Simulation summary

Calculations on Hf3Pt4Zn2 (C2/m) with DFT-r2SCAN yield a plasma energy ħω_p of 3.27 eV, a √⟨v_F²⟩ of 3.78 ×10⁵ m/s, an interconnect figure of merit ρλ of 18.2 ×10⁻¹⁶ Ω m², an ω_p,min of 2.78 eV, a largest intraband plasma frequency of 3.78 eV and a ρλ along the most favorable axis of 13.4 ×10⁻¹⁶ Ω m².
Calculations on Ca5Pt2In (I4/mcm) with DFT-r2SCAN yield a plasma energy ħω_p of 1.92 eV, a √⟨v_F²⟩ of 4.04 ×10⁵ m/s, an interconnect figure of merit ρλ of 58.3 ×10⁻¹⁶ Ω m², an ω_p,min of 1.88 eV, a largest intraband plasma frequency of 1.94 eV and a ρλ along the most favorable axis of 56.7 ×10⁻¹⁶ Ω m².
With DFT-r2SCAN, we obtain for Pd2RhS2 (Ibam) a plasma energy ħω_p of 3.25 eV, a √⟨v_F²⟩ of 3.82 ×10⁵ m/s, an interconnect figure of merit ρλ of 19.4 ×10⁻¹⁶ Ω m², an ω_p,min of 3.09 eV, a largest intraband plasma frequency of 3.39 eV and a ρλ along the most favorable axis of 16.9 ×10⁻¹⁶ Ω m².
With DFT-r2SCAN, we obtain for Pa3B2C4 (Immm) a plasma energy ħω_p of 2.89 eV, a √⟨v_F²⟩ of 3.11 ×10⁵ m/s, an interconnect figure of merit ρλ of 19.4 ×10⁻¹⁶ Ω m², an ω_p,min of 1.88 eV, a largest intraband plasma frequency of 3.41 eV and a ρλ along the most favorable axis of 14.7 ×10⁻¹⁶ Ω m².